Task: estimate the r²SCAN result for the (210) face of GaIrYb (Pnma, No. 62) (remark: on (210), nearest to Ir).
Answer: r2SCAN dissociative adsorption energy of CH₄ (adjacent fragments) -0.10 eV

Q: What does r²SCAN give for the (001) face of Hf₂₃MgC₁₂N₁₂ (Pm, No. 6) (remark: on the first side of (001), C next to Hf, H to C)?
A: The r2SCAN dissociative adsorption energy of CH₄ (adjacent fragments) is 0.39 eV.

Q: What does r²SCAN give for the (110) surface of Ca3Ni3Bi4 (I-43d) (remark: on (110), C next to Ni, H to Ca and Ni)?
A: The r2SCAN dissociative adsorption energy of CH₄ (adjacent fragments) is 0.50 eV.

Task: estimate the r²SCAN result for the (131) face of CoThGe₂ (Cmcm, No. 63) (remark: on (131), nearest to Co and Th).
Answer: r2SCAN dissociative adsorption energy of CH₄ (adjacent fragments) 0.79 eV

Q: What does r²SCAN give for the (103) face of ZnRh₂B₂ (I4/mmm, No. 139) (remark: on (103), C next to B, H to Rh)?
A: The r2SCAN dissociative adsorption energy of CH₄ (adjacent fragments) is 0.22 eV.

Task: estimate the r²SCAN result for the (112) face of AlGa₂Nb (I4̄m2, No. 119) (remark: on (112), C next to Ga and Nb, H to Al and Nb).
Answer: r2SCAN dissociative adsorption energy of CH₄ (adjacent fragments) 0.25 eV

Q: What does r²SCAN give for the (011̄1) face of A-neodymia (remark: on (01−11), C next to Nd, H to O)?
A: The r2SCAN dissociative adsorption energy of CH₄ (adjacent fragments) is 0.49 eV.

Q: What does r²SCAN give for the (101̄0) face of AlCdCe₃S₇ (P6₃, No. 173) (remark: on (10−10), C next to Cd, H to S)?
A: The r2SCAN dissociative adsorption energy of CH₄ (adjacent fragments) is 0.87 eV.

Q: What does r²SCAN give for the (100) face of rock-salt hafnium monocarbide (remark: on (100), nearest to C and Hf)?
A: The r2SCAN dissociative adsorption energy of CH₄ (adjacent fragments) is 0.77 eV.

Task: estimate the r²SCAN result for the (001) face of Al₁₅Zr₇HfLu₁₇C₃₂ (Cm, No. 8) (remark: on the HfAl7 side of (001), C next to Hf, H to C).
Answer: r2SCAN dissociative adsorption energy of CH₄ (adjacent fragments) -0.38 eV

Task: estimate the r²SCAN result for the (110) face of CoAcSi (P2₁3, No. 198) (remark: on (110), next to Ac and Co).
Answer: r2SCAN dissociative adsorption energy of CH₄ (adjacent fragments) -0.55 eV

Q: What does r²SCAN give for the (112̄0) face of Nb₄GaSe₈ (R3m, No. 160) (remark: on (11−20), nearest to Nb)?
A: The r2SCAN dissociative adsorption energy of CH₄ (adjacent fragments) is 0.76 eV.

Task: estimate the r²SCAN result for the (001) face of TiYGe (P4/nmm, No. 129) (remark: on (001), next to Y).
Answer: r2SCAN dissociative adsorption energy of CH₄ (adjacent fragments) 0.10 eV

Task: estimate the r²SCAN result for the (112̄22) face of SrO (strontia) (P3̄m1, No. 164) (remark: on (1 1 −2 22), C next to Sr, H to O).
Answer: r2SCAN dissociative adsorption energy of CH₄ (adjacent fragments) -0.08 eV

Task: estimate the r²SCAN result for the (100) face of MgB₄ (magnesium tetraboride) (Pnma, No. 62) (remark: on (100), nearest to B and Mg).
Answer: r2SCAN dissociative adsorption energy of CH₄ (adjacent fragments) 1.33 eV

Q: What does r²SCAN give for the (210) face of InIrLa (Pnma, No. 62) (remark: on (210), next to Ir and La)?
A: The r2SCAN dissociative adsorption energy of CH₄ (adjacent fragments) is -0.19 eV.

Task: estimate the r²SCAN result for the (001) face of IrNiCo₂ (Cmcm, No. 63) (remark: on (001), C next to Ir, H to Co, Ir and Ni).
Answer: r2SCAN dissociative adsorption energy of CH₄ (adjacent fragments) -0.17 eV

Q: What does r²SCAN give for the (201) face of Al₄LaC₃N (C2/m, No. 12) (remark: on (201), C next to La, H to C)?
A: The r2SCAN dissociative adsorption energy of CH₄ (adjacent fragments) is -0.02 eV.

Q: What does r²SCAN give for the (001) surface of Ba3HfTi2N6 (P4/nmm) (remark: on (001), C next to Ba, H to N)?
A: The r2SCAN dissociative adsorption energy of CH₄ (adjacent fragments) is 0.42 eV.

Task: estimate the r²SCAN result for the (011̄2) face of Hf₇MgC₄N₄ (R3m, No. 160) (remark: on the MgHf3C2N2 side of (01−12), nearest to C and Hf).
Answer: r2SCAN dissociative adsorption energy of CH₄ (adjacent fragments) 0.10 eV

Q: What does r²SCAN give for the (112̄2) face of Cu₅IrCa₆As₆ (P6̄2m, No. 189) (remark: on the IrCu2As3 side of (11−22), next to Ca and Ir)?
A: The r2SCAN dissociative adsorption energy of CH₄ (adjacent fragments) is -1.14 eV.

Task: estimate the r²SCAN result for the (112̄0) face of AlZnLa₃O₇ (P6₃, No. 173) (remark: on (11−20), C next to La, H to O).
Answer: r2SCAN dissociative adsorption energy of CH₄ (adjacent fragments) 0.65 eV

Task: estimate the r²SCAN result for the (211) face of Ru₃Y₅ (P4/ncc, No. 130) (remark: on (211), next to Ru and Y).
Answer: r2SCAN dissociative adsorption energy of CH₄ (adjacent fragments) -0.84 eV

Task: estimate the r²SCAN result for the (010) face of NiY₂N (Cmcm, No. 63) (remark: on the Y side of (010), nearest to Ni and Y).
Answer: r2SCAN dissociative adsorption energy of CH₄ (adjacent fragments) -0.55 eV

Task: estimate the r²SCAN result for the (131) face of Rh₂LaAs (Cmcm, No. 63) (remark: on (131), next to La and Rh).
Answer: r2SCAN dissociative adsorption energy of CH₄ (adjacent fragments) -0.19 eV

Task: estimate the r²SCAN result for the (010) face of Ti₄ZrScZn₁₂O₇N₁₁ (Pc, No. 7) (remark: on (010), C next to Zr, H to O).
Answer: r2SCAN dissociative adsorption energy of CH₄ (adjacent fragments) -0.16 eV

Task: estimate the r²SCAN result for the (101) face of PdSe (palladium(II) selenide) (P4₂/mmc, No. 131) (remark: on (101), nearest to Pd).
Answer: r2SCAN dissociative adsorption energy of CH₄ (adjacent fragments) 0.62 eV

Q: What does r²SCAN give for the (210) face of GaRhTm (Pnma, No. 62) (remark: on (210), nearest to Rh)?
A: The r2SCAN dissociative adsorption energy of CH₄ (adjacent fragments) is 0.01 eV.

Q: What does r²SCAN give for the (102) face of ZrHfBa₂N₄ (P4/nmm, No. 129) (remark: on (102), C next to Hf, H to N)?
A: The r2SCAN dissociative adsorption energy of CH₄ (adjacent fragments) is -0.70 eV.

Q: What does r²SCAN give for the (010) surface of Ag2HgSnTe3S (Cm) (remark: on (010), C next to Ag, H to Te)?
A: The r2SCAN dissociative adsorption energy of CH₄ (adjacent fragments) is 1.72 eV.